monoclinic CN2NbTa2 (space group No. 6), +1.5% shear strain between [100] and [010]
functional: r2SCAN meta-GGA
⟨d_NN⟩: 2.084 Å
shortest Ta–neighbor distance in the first coordination shell: 2.030 Å
distance from tantalum to the furthest atom in its first coordination sphere: 2.189 Å

SrAu2CuGe (space group Imm2), on the lattice of SrAu2AgGe
functional: r2SCAN meta-GGA
⟨d_NN⟩: 2.720 Å
mean distance d_avg of the 4 nearest atoms from the Cu site: 2.669 Å

rhombohedral LaO9Sr3Y3 (space group No. 146), on the lattice of Ba3LaY3O9
functional: r2SCAN meta-GGA
⟨d_NN⟩: 2.324 Å
mean distance between the Sr site and its first-shell neighbors: 2.683 Å

rhombohedral Al3In2N3P2 (space group No. 160), on the lattice of Ga2Al3N3P2
functional: r2SCAN meta-GGA
⟨d_NN⟩: 1.996 Å
mean distance between the In site and its first-shell neighbors: 2.081 Å